Computed values

## Tl2MgS2 in P-3m1
r2SCAN results
mh* along the heaviest direction: 2.06 m_0
energy separation between the highest and second-highest valence bands at the VBM k-point: 0.84 eV
minimum interband spacing to the next-higher band over near-edge electron states: 1.28 eV
closest approach in energy of the top valence band to the next lower band around the VBM: 0.74 eV
splitting between the spin-up and spin-down conduction band minima: 0.00 eV
energy separation between the VBM and the opposite-spin valence band edge: 0.00 eV

## Tl2TiO3 in Cmcm, No. 63
r2SCAN results
mh* along the heaviest direction: 6.34 m_0
hole density-of-states effective mass: 1.74 m_0
energy separation between the highest and second-highest valence bands at the VBM k-point: 1.75 eV
closest approach in energy of the top valence band to the next lower band around the VBM: 1.35 eV

## CuCd2InSe4 in I-42m, No. 121
r2SCAN+rVV10 results
mh* along the heaviest direction: 0.97 m_0
energy separation between the highest and second-highest valence bands at the VBM k-point: 0.03 eV
minimum interband spacing to the next-higher band over near-edge electron states: 2.11 eV
closest approach in energy of the top valence band to the next lower band around the VBM: 0.00 eV
averaged effective mass of the heavier carrier type (electron or hole): 0.94 m_0
electron vs. hole anisotropy contrast: 1.0

## Li2PtH6 in Fm-3m, No. 225
r2SCAN results
mh* along the heaviest direction: 0.69 m_0
hole density-of-states effective mass: 4.66 m_0
energy separation between the highest and second-highest valence bands at the VBM k-point: 0.93 eV
closest approach in energy of the top valence band to the next lower band around the VBM: 0.27 eV
complexity factor Nv*K* for holes: 17.6

## ThSe2 in Pnma, No. 62
r2SCAN+rVV10 results
mh* along the heaviest direction: 0.94 m_0
energy separation between the highest and second-highest valence bands at the VBM k-point: 0.13 eV
minimum interband spacing to the next-higher band over near-edge electron states: 0.64 eV
closest approach in energy of the top valence band to the next lower band around the VBM: 0.04 eV
averaged effective mass of the heavier carrier type (electron or hole): 0.74 m_0

## tetragonal SrZrO3 in I4/mcm
r2SCAN results
mh* along the heaviest direction: 3.46 m_0
energy separation between the highest and second-highest valence bands at the VBM k-point: 0.28 eV
minimum interband spacing to the next-higher band over near-edge electron states: 0.00 eV
closest approach in energy of the top valence band to the next lower band around the VBM: 0.00 eV

## Sr2CoSeO6 in Fm-3m, No. 225
r2SCAN results
mh* along the heaviest direction: 5.92 m_0
energy separation between the highest and second-highest valence bands at the VBM k-point: 0.42 eV
minimum interband spacing to the next-higher band over near-edge electron states: 0.86 eV
closest approach in energy of the top valence band to the next lower band around the VBM: 0.06 eV

## Ta2NbN3S3 in P-1, No. 2
r2SCAN results
mh* along the heaviest direction: 3.52 m_0
energy separation between the highest and second-highest valence bands at the VBM k-point: 0.48 eV
minimum interband spacing to the next-higher band over near-edge electron states: 0.02 eV
closest approach in energy of the top valence band to the next lower band around the VBM: 0.39 eV
splitting between the spin-up and spin-down conduction band minima: 0.00 eV
energy separation between the VBM and the opposite-spin valence band edge: 0.00 eV

## Ag2TeBr6 in R-3
r2SCAN+D4 results
mh* along the heaviest direction: 4.45 m_0
hole density-of-states effective mass: 9.24 m_0
energy separation between the highest and second-highest valence bands at the VBM k-point: 0.11 eV
closest approach in energy of the top valence band to the next lower band around the VBM: 0.00 eV
mean in-plane effective mass of holes mh*: 2.70 m_0

## BaPb3Se4 in Pm-3m
r2SCAN+rVV10 results
mh* along the heaviest direction: 0.21 m_0
energy separation between the highest and second-highest valence bands at the VBM k-point: 0.00 eV
minimum interband spacing to the next-higher band over near-edge electron states: 0.23 eV
closest approach in energy of the top valence band to the next lower band around the VBM: 0.00 eV
averaged effective mass of the heavier carrier type (electron or hole): 0.21 m_0

## Li4InI5 in I4/m, No. 87
r2SCAN+rVV10 results
mh* along the heaviest direction: 4.20 m_0
energy separation between the highest and second-highest valence bands at the VBM k-point: 2.25 eV
minimum interband spacing to the next-higher band over near-edge electron states: 0.27 eV
closest approach in energy of the top valence band to the next lower band around the VBM: 2.08 eV
limited electron density-of-states effective mass: 1.16 m_0

## Tl2CaZrS4 in C2/c, No. 15
r2SCAN results
mh* along the heaviest direction: 0.66 m_0
energy separation between the highest and second-highest valence bands at the VBM k-point: 0.93 eV
minimum interband spacing to the next-higher band over near-edge electron states: 0.00 eV
closest approach in energy of the top valence band to the next lower band around the VBM: 0.83 eV
averaged effective mass of the heavier carrier type (electron or hole): 1.94 m_0